Computed values

LDA predicts that PbRb₂PBr in #65 (remark: without LO-TO splitting) has a highest Γ-point phonon frequency of 250 cm^-1. MS2 gives PbCsBr₃ in #38 (remark: doubtful: it includes the strain energy of another functional's geometry) an E_form of -1.42 eV/atom. r2SCAN predicts that SnCdO₃ in #12 has a cell length a of 12.27 angstrom, a b lattice parameter of 3.264 angstrom, a c of 6.767 angstrom, a calculated density of 6.933 g/cc, an average distance from each atom to its closest neighbor of 2.070 angstrom and an angle between the a and c axes of the conventional cell of 99.24 °. Measurements on SnCdO3 (perovskite type, Pnma) find a density of 7.615 g/cm³ (X-ray cell volume). r2SCAN gives Zn₂SSe in #156 ((0001) plane strained biaxially by +2.25%) a theoretical Eg of 2.04 eV. LDA gives Pb₅Ge₁₁ in #156 (remark: doubtful: the k-mesh, or the interpolation on it, may be too coarse) a mean density of states in a window of roughly ±0.4 eV centred on EF of 0.227 states/eV per atom. PBE gives paraelectric LiNbO3 in R-3c (+1.5% biaxial strain in the (11-20) plane) an ε⊥ (normal to the (112̄0) plane) of -0.872 %. PBE gives MoW₂VSe₈ in #156 a theoretical Eg of 0.00 eV. r2SCAN predicts that MnP-type NiSi in #62 has a mean density of states in a window of roughly ±0.2 eV centred on EF of 0.272 states/eV per atom.